Simulation summary

Task: estimate the r²SCAN result for an O atom (bonded to 2 In and 1 Ga; 2.64 Å from the defect) at interstitial H (charge -1; as H on metal; nearest metals Zn at 1.7 Å, In at 2.1 Å, Zn at 2.9 Å, In at 2.9 Å and Ga at 3.3 Å) in underdense amorphous InGaZnO4 of density 4.75 g/cm³ (remark: such values missed their lab check; a learned potential made the glass; usually not the lowest form at this charge).
Answer: quadrupole coupling C_Q of ¹⁷O 5.23 MHz and field-gradient asymmetry η 0.49